Calculated properties

RPBE//r²SCAN+rVV10 predicts that the etch step PF3(g) → F (on 1 Al) + PF2 (on 1 O) (PF3 breaking its P-F bond) on bare amorphous Al2O3 (1.11 nm² cell) (remark: not checked against measurements; one patch of a glass that a learned potential made) has an adsorption energy of the pre-reaction complex (negative if exothermic) of -0.22 eV and a product energy relative to the separated reactants of -1.42 eV.
HSE06-D3(BJ)//r²SCAN+rVV10 predicts that the ligand transfer F* + AlCl(CH3)2 → CH3* + AlFCl(CH3), which hands CH3 to the added Al atom (originally bonded to 5 F; already with 1 CH3 in place of as many F) on α-AlF₃(011̄2) with an added AlF₃ monomer (surface area of 1.92 nm² per cell) (remark: not checked against measurements) has an adsorption energy of the unreacted molecule (negative = exothermic) of -2.17 eV, a ΔE (separated reactants → separated products) of 0.38 eV, a reaction energy before product desorption, relative to the separated reactants of -2.52 eV and a desorption energy of the volatile product of 2.89 eV.
HSE06-D3(BJ)//r²SCAN+rVV10 predicts that the reaction C3H8(g) → CH(CH3)2* + H* (dissociative adsorption) at the two atoms of one dimer (bare Si and bare Si) on otherwise H-terminated 3C-SiC(001)-(2×1) surface (A = 1.52 nm² per surface cell) (remark: not checked against measurements) has a precursor-state adsorption energy before reaction (negative = bound) of -0.45 eV and a reaction energy from separated reactants to product of -2.86 eV.
HSE06-D3(BJ)//r²SCAN+rVV10 predicts that the etch step *GaBr + Br2(g) → *GaBr-Br + Br (on 1 As), where Br is shared with Ga (Br2 splitting its Br-Br bond; once the site has reacted with 1 Br2) on bare GaAs(110) (1.35 nm² cell) (remark: not checked against measurements) has an adsorption energy of the pre-reaction complex (negative if exothermic) of -0.84 eV and a product energy relative to the separated reactants of -1.71 eV.
r²SCAN+rVV10 predicts that the reaction N2H4(g) + C2H5* → N2H3* + C2H6(g) (exchange with a surface group; the molecule's H atom bonds to the surface group's C atom, and the rest of the molecule stays on the surface) at a surface Ga atom on otherwise clean GaN(101̄0) surface (neighbouring N capped by H, 1.32 nm² simulation cell) (remark: not checked against measurements) has a precursor-state adsorption energy before reaction (negative = bound) of -2.17 eV, an energy of the separated products relative to the separated reactants of -0.54 eV, a reaction energy ΔE, separated reactants → adsorbed products (before desorption) of -0.96 eV and a desorption energy of the gas-phase product of 0.42 eV.
HSE06-D3(BJ)//r²SCAN+rVV10 gives the reaction O-H* + SiH(NMe2)3 → O-SiH(NMe2)2* + HNMe2 (first ligand exchange) on (1̄11) surface of monoclinic HfO₂, hydroxylated with 2.3 terminal and 2.3 bridging OH per nm² (in-plane supercell area of 1.31 nm²) (remark: not checked against measurements) an energy of adsorption of the unreacted species (exothermic taken as negative) of -1.40 eV and a reaction energy ΔE at the best site sampled, with reactants and products at infinite separation of -1.86 eV.
HSE06-D3(BJ)//r²SCAN+rVV10 with a ωB97M-V cluster correction gives the reaction GeH3SiH3(g) + H* → GeH3* + SiH4(g) (exchange with a surface group; the molecule's Ge atom gives one of its own H atoms to the leaving group, and takes the surface's) at a surface Si atom on 2×1-reconstructed silicon (001) surface passivated with hydrogen (in-plane supercell area of 2.36 nm²) (remark: not checked against measurements) an energy of adsorption of the unreacted species (exothermic taken as negative) of -0.50 eV, a reaction energy with reactants and products at infinite separation of -0.37 eV, a ΔE (separated reactants → adsorbed products, before desorption) of -0.59 eV and an E_des of the gas-phase product of 0.21 eV.
r²SCAN+rVV10 predicts that the reaction O-ZrCl(OH)2* + H2O → O-Zr(OH)3* + HCl (co-reactant's ligand exchange; following O-H* + ZrCl4 → O-ZrCl3* + HCl and then O-ZrCl3* + H2O → O-ZrCl2(OH)* + HCl and then O-ZrCl2(OH)* + H2O → O-ZrCl(OH)2* + HCl; the grafted Zr is bonded to one O and one OH of the surface) on SiO₂(101) (α-cristobalite, 4.9 single silanols/nm²) (in-plane supercell area of 1.63 nm²) (remark: not checked against measurements) has an energy of adsorption of the unreacted species (exothermic taken as negative) of -0.81 eV, a reaction energy with reactants and products at infinite separation of 0.40 eV, a ΔE (separated reactants → adsorbed products, before desorption) of -0.01 eV and an E_des of the gas-phase product of 0.41 eV.